{"formula": "a free-standing (011) film of 8 cation layers cut from polar orthorhombic (Pca21) HfO2", "case": "polar axis c, 1×2 cell, with 1 × (F⁻ added on the positive face and O replaced by F on the negative face) per 74 Å² cell", "xc": "one-shot HSE06 on r2SCAN+rVV10 orbitals and geometries", "remark": "not checked against measurements; includes the effect of the field from its faces' net charge", "surface excess energy per unit area, averaged over the top and bottom surfaces and referenced to the crystal and free HF and H₂O at 0 K [J/m²]": 1.225, "E − E_ref (ref.: bulk monoclinic P21/c with isolated HF and H₂O at 0 K) [meV per cation]": 426.9}